Q: What does HSE give for an iron dopant on a silicon site in beta-silicon nitride [P6₃/m, #176] (net charge: -1, number of unpaired electrons: 5) (remark: its small supercell probably lowers the symmetry)?
A: The separation between the iron atom and each of its 4 nearest nitrogen atoms is 1.89 Å and the longitudinal force constant ΦL(Fe–N) for the 4 N atoms nearest to Fe is 12.8 eV/Å².

Task: estimate the CCSD(T)//ωB97X-D3(BJ) result for ion-pair production in the gas phase (e + In(NH₂)₂ → In(NH₂)⁺ + NH₂⁻ + e) (remark: not checked against measurements).
Answer: thermochemical onset at 0 K 8.36 eV

Task: estimate the DD-PBE0 on r2SCAN geometries result for an extra Al atom in fluorosilicate glass (SiOF) with 7% F (charge +1, mean over cells) (remark: not checked against measurements; the glass is a bond-switching model).
Answer: activation barrier for moving 10 Å from the ground-state site 2.72 eV

Q: What does r²SCAN give for cleavage fracture on (111) planes in cubic cadmium telluride [F4̄3m, #216] (complementary Cd- and Te-terminated surfaces, initial interplanar distance 2.84 Å at the cleavage plane)?
A: The rigid decohesion energy at an opening of 0.15 Å is 0.035 J/m², the rigid decohesion energy at an opening of 0.3 Å is 0.117 J/m², the rigid decohesion energy at an opening of 0.45 Å is 0.225 J/m², the rigid decohesion energy at an opening of 0.6 Å is 0.343 J/m², the rigid decohesion energy at an opening of 0.64 Å is 0.375 J/m² and the rigid decohesion energy at an opening of 0.8 Å is 0.502 J/m².

Task: estimate the rev-vdW-DF2//r2SCAN+rVV10 result for the reaction H2(g) + Br* → H* + HBr(g) (exchange with a surface group; the two bonds swap partners) at a surface Ge atom on Ge(111) surface with Br termination (1.25 nm² slab cell) (remark: not checked against measurements).
Answer: ΔE_rxn from the separated reactants to the separated products 0.70 eV, energy of the adsorbed products relative to the separated reactants, before desorption 0.47 eV and E_des of the gaseous product 0.23 eV

Task: estimate the DD-PBE0 result for the O₂ interstitial in amorphous In-Ga oxide with a cation ratio of In:Ga = 1:2 (void-adjacent site whose q = 0 configuration is triplet O₂ with neither O metal-bound) (remark: a learned potential made the glass; not checked against measurements, and a related check on crystals missed; one site in one model; includes a lasting rearrangement of the glass).
Answer: effective U parameter (correlation energy) 0.24 eV

Q: What does RPBE//rev-vdW-DF2 give for the reaction SiF3I* → SiF2I* + F* on Si-terminated PtSi(011) (axes b < a < c) (remark: not checked against measurements)?
A: The ΔE of reaction with adsorbates at infinite separation is -1.18 eV.

Task: estimate the r2SCAN on HSE06 geometries result for an oxygen vacancy next to a copper dopant on a zinc site in wurtzite zinc oxide [P6₃mc, #186] (charge +2, spin 1/2, about Cs symmetry, nucleus: Cu with 3 O at 1.85 to 1.89 Å, part of the defect and with the most spin) (remark: transition-metal guests' couplings missed their lab check; the orbital term is left out, and may be large).
Answer: b(⁶³Cu) in A∥ = a + 2b -225 MHz

Q: What does HSE give for interstitial silicon in hexagonal boron nitride (remark: a lower state may be missing; this method missed its lab check on levels)?
A: The ZPL position for electron capture by a center of charge +1 is 2.84 eV, the dFC (electron capture, initial charge state +1) is 1.46 eV, the average phonon energy for electron capture in charge state +1 is 60 meV, the classical barrier for electron capture by multiphonon emission at a center of charge +1 is 0.33 eV, the emission peak energy for radiative electron capture in charge state +1 is 1.38 eV and the 300 K emission peak width (FWHM) for capture of a CBM electron by the +1 charge state is 0.77 eV.

Q: What does GGA-PBEsol give for 6-atom Cu nucleus on H-terminated Si(111) (1 H per top Si) (most stable cluster geometry obtained, surface reaction not included) (remark: the same calculation in r2SCAN+rVV10 missed its lab check; an atom lies within the surface; includes the cost of raising sunken adatoms to the surface; a larger cell may hold a lower, longer shape; rests on an intact structure that is metastable against reacting with the surface)?
A: The per-atom dissociation energy of the supported cluster into isolated adatoms is 0.28 eV and the E_detach (one atom to an isolated adatom) is 1.01 eV.

Task: estimate the rev-vdW-DF2 result for the reaction CHOH* → HCO* + H* on Al-terminated γ-TiAl(110).
Answer: dTS(O-H), breaking bond 1.13 Å, rigid-slab imaginary frequency at the first-order saddle point, given as a positive number 455 cm-1, net Bader charge on the adsorbate in the activated complex -1.75 e and zero-point vibrational energy correction to the forward reaction barrier -0.13 eV

Task: estimate the r²SCAN result for Cl substituting for Al at the coincidence interface of Al3Sc(111) with N-terminated TiN(111) (one solute atom per 0.87 nm², matched at 1:4 surface cells, rotated by 0°, TiN strained by -3.4% and -3.4%) (remark: not checked against measurements; an idealized interface, with no sites tried inside the TiN; the fracture surfaces are metastable; the conductor would break within itself first).
Answer: E_seg,FS (substitutional site in bulk Al₃Sc, solute on the Al₃Sc fracture surface, negative if favourable) -3.37 eV